Computed values

1. reaction Ni(CH3N(CH2)CH2CH(CH3)O)(dmap)* → Ni(dmap)* + CH3N(CH2)CH2CH(CH3)O* on Ni(111), dmap: 1-dimethylamino-2-propoxide: rev-vdW-DF2 (remark: the barrier may be too low, as DFT didn't follow the whole path) Ni-O bond length in the transition state (breaking bond) 3.00 Å, magnitude of the imaginary vibrational wavenumber at the saddle point, slab kept rigid 57 cm^-1, net Bader charge on the adsorbate in the activated complex -0.73 e, ZPVE correction to the forward barrier height -0.01 eV